Calculated properties

* Fe2Si in P-3m1, (11-20) surface, 7.8 Å film: PBEsol work function 4.99 eV
* Ag<sub>3</sub>Co<sub>4</sub>Ir in P3m1: r2SCAN+rVV10 density of states within about 0.2 eV of the Fermi level 0.675 states/eV per atom, spin polarisation near the Fermi level -49.42 %, largest spin moment on one atom 2.069 μB
* AuHfN, thin film exposing the (010) face, slab thickness of about 10 Å, indexed in the ordered cell, Au atoms nearest the surface replaced with Ag: HSE06 work function 3.44 eV
* Co2RuNiCu3 in Fmm2: r2SCAN calculated band gap 0.00 eV
* O<sub>3</sub>SnTi in P-1, gallium on the titanium site (Ga<sub>Ti</sub>), site fraction 1/6: r2SCAN+rVV10 lattice constant a 5.044 Å, lattice constant b 5.046 Å, lattice constant c 7.253 Å, mean distance from the doped site to its 6 nearest neighbours 1.969 Å, change in volume per atom -3.432 %
* N<sub>5</sub>Ti<sub>2</sub>V<sub>2</sub>Zr in I4/mmm, (110)-oriented surface, d<sub>slab</sub> = 4.2 Å: r2SCAN density of states within about 0.2 eV of the Fermi level 0.634 states/eV per atom
* Ni<sub>5</sub>Pt in P4/mmm, (110)-oriented surface, d<sub>slab</sub> = 7.3 Å: HSE06 (remark: doubtful: the run may have ended in a false, metastable or unconverged electronic or spin state) net magnetic moment 0.85 μB per atom
* Pd<sub>3</sub>S in Cmcm, antimony on the palladium site (Sb<sub>Pd</sub>) (10-fold site), 4.17% Sb substitution: r2SCAN lattice constant a 7.369 Å, lattice constant b 5.370 Å, lattice constant c 6.527 Å, mean distance from the doped site to its 2 nearest neighbours 2.679 Å, change in volume per atom 2.265 %
* Fe<sub>2</sub>Ge in P-62m, (10-10)-oriented surface, d<sub>slab</sub> = 22.8 Å: PBEsol calculated band gap 0.00 eV
* CuLa<sub>8</sub>Sn<sub>2</sub> in P-1, (010)-oriented surface, d<sub>slab</sub> = 19.3 Å: HSE03 calculated band gap 0.00 eV
* MgZnSe2 in I-42d, (110) surface, 4.1 Å film: HSE06 surface energy 0.34 J/m²
* AgRuScY in P4mm, (110)-oriented surface, d<sub>slab</sub> = 9.3 Å: r2SCAN surface energy 1.37 J/m²
* ordered LaCuGe<sub>0.5</sub>Sn<sub>0.5</sub> in P-6m2, (11-20)-oriented surface, d<sub>slab</sub> = 4.4 Å: PBEsol surface energy 1.20 J/m²
* Ga3AlSeTe5 in Cm, (010) surface, 6.2 Å film: r2SCAN surface energy 0.36 J/m²
* ordered AlAs<sub>0.8</sub>P<sub>0.2</sub> in I-4: HSE06 hole mass (harmonic mean over directions) 0.274 m_e
* AsBiHf<sub>4</sub>P<sub>2</sub> in P-6m2, (11-20)-oriented surface, d<sub>slab</sub> = 7.5 Å: r2SCAN density of states within about 0.2 eV of the Fermi level 0.544 states/eV per atom
* As<sub>3</sub>Y<sub>2</sub>Zr in I4/mmm, (110)-oriented surface, d<sub>slab</sub> = 8.4 Å: PET-OMat-S (machine-learned potential) surface energy 0.59 J/m²
* Ni3CuAl6 in P3m1, Ga substituting for Al (site 1 of 6), 16.7% Ga: HSE06 density of states within about 0.4 eV of the Fermi level 0.178 states/eV per atom
* AgZn<sub>4</sub> in Immm, (001)-oriented surface, d<sub>slab</sub> = 13.6 Å: r2SCAN surface energy 1.20 J/m²
* GaS in C2/m, neutral vacant sulfur site (Va<sub>S</sub>) (site 3 of 3), 36-atom supercell, S-rich conditions: PET-OMat-S+D3(BJ) (machine-learned potential) formation energy 2.82 eV
* KO<sub>6</sub>Pb<sub>2</sub>Ru in P2<sub>1</sub>/c: PBEsol shortest distance between two atoms 1.911 Å
* N<sub>3</sub>NbSr<sub>2</sub> in C2/c, tantalum on the niobium site (Ta<sub>Nb</sub>), site fraction 1/4: r2SCAN+D3(BJ)-ATM substitution energy -0.39 eV
* CoPdTiZr, thin film exposing the (110) face, slab thickness of about 8 Å, indexed in the ordered cell, Co atoms nearest the surface replaced with Fe: PBEsol density of states within about 0.2 eV of the Fermi level 0.819 states/eV per atom
* BrCuO<sub>2</sub> in R-3m, (11-20)-oriented surface, d<sub>slab</sub> = 9.4 Å: PBEsol surface energy 0.53 J/m²